At the r²SCAN+rVV10 level, an F atom (bonded to Mo; 2.1 Å above the adsorbate-free surface's top heavy atom) of intact adsorbed MoF6 on clean (100) facet of the cubic polymorph of TaN (distorted structure) (adsorption density 0.65 nm⁻²) (remark: the thin slab distorts; the surface is metastable, as it has a lower form; at best metastable, as a reacted form is lower) shows a d(F–Mo) of 1.91 Å. At the r²SCAN+rVV10 level, an F atom (in F4HMoO; bonded to Mo, and to Hf of the surface; one of 2 alike) of the adsorbed product of the step O-MoF5* + H2O → O-MoF4(OH)* + HF (earlier: MoF6 binds at O-H and loses F as HF) on hydroxylated monoclinic HfO2(-111), with 2.3 terminal OH and 2.3 bridging OH per nm² (coverage 0.76 per nm²) (remark: the product may have lower forms) shows a d(F–Mo) of 2.17 Å, an adsorbate–substrate bond distance d(F–Hf) of 2.14 Å and a height above the topmost non-hydrogen atom of the adsorbate-free surface of -0.2 Å.